Computed values

An In atom (with a share of the trapped electrons; neighbours O at 2.08, 2.09 and 2.15 Å; nearest metal In at 2.66 Å; 3.97 Å from the defect) at interstitial H (charge -1; as a hydroxyl; nearest metals Zn at 2.4 Å, Zn at 2.5 Å, In at 2.9 Å, Zn at 3.0 Å and In at 3.1 Å) in amorphous indium-zinc oxide (1:2 In:Zn) was studied in DFT (r2SCAN) (remark: a learned potential made the glass; it may ionize in a larger cell; metals trap two of the electrons, and in HSE06 such forms are almost never as stable as charge +1; includes a lasting rearrangement of the glass), where its change in atomic-sphere s occupancy Δn_s (same atom, with the defect minus without) equals 0.14. Within hybrid DFT (HSE06), the Zn_Al-C_N associate in aluminium nitride (in its lowest form at each charge) (remark: the pair may not be bound; not checked against measurements) is found to have a trace of the relaxation volume tensor for q = -2, E_F at the VBM of 8.9 Å3, a ΔV_rel (q = -2, E_F = E_C) of -5.1 Å3, a rate of change of the formation energy with equibiaxial tensile strain in (001), charge -2, Fermi level at the top of the valence band of -421 meV/% and a first derivative of the defect formation energy with respect to tensile strain, [100] uniaxial stress, q = -2, Fermi level pinned at the top of the valence band of -149 meV/%.